Calculated properties

HfZr5Ru6 [Immm, no. 71] by DFT (r2SCAN) -> imaginary part of the interband dielectric function at 0.5 eV 23, imaginary part of the interband dielectric function at 0.75 eV 40, imaginary part of the interband dielectric function at 1 eV 27, imaginary part of the interband dielectric function at 1.25 eV 24, imaginary part of the interband dielectric function at 1.5 eV 24, imaginary part of the interband dielectric function at 2 eV 23
MgRh2Ga3 [Cmmm, no. 65] by DFT (r2SCAN) -> DOS at E_F 0.29 per eV per atom
RaHg4F12 [Im-3m, no. 229] by DFT (r2SCAN) -> imaginary part of the interband dielectric function at 3 eV 0.05, imaginary part of the interband dielectric function at 5 eV 2.1
Ti2V2O7 [C2/m] by GW (G0W0@r2SCAN) -> theoretical smallest direct gap 1.92 eV, bandgap calculated with spin–orbit coupling (SOC) 1.89 eV, Z_VBM 0.66, quasiparticle renormalization factor Z at the CBM 0.66
Mg6Ni2Ga [Immm, no. 71] by DFT (r2SCAN) -> CIELAB lightness L* 86, a* value -1, b* -1, chroma (C*_ab) 1
Th3Si2 [P4/mbm, no. 127] by DFT (r2SCAN) -> ε_1 at 633 nm -8.6, ε_2 at 633 nm 26
Sr2YMn3O8 [P4/mmm, no. 123] by r2SCAN+U -> ħω_p 2.76 eV, RMS Fermi velocity 5.93 ×10⁵ m/s, product of resistivity and mean free path 38.4 ×10⁻¹⁶ Ω m², minimum plasma energy ħω_p 0.01 eV, maximum plasma energy ħω_p 3.38 eV, ρλ along the most favorable axis 25.6 ×10⁻¹⁶ Ω m²
Rb3CaCe2Se6 [C2/m, no. 12] by r2SCAN+rVV10 -> average QTAIM atomic volume of Rb 28.7 Å³, average QTAIM atomic volume of Ca 14.3 Å³, average QTAIM atomic volume of Ce 20.4 Å³, average QTAIM atomic volume of Se 39.9 Å³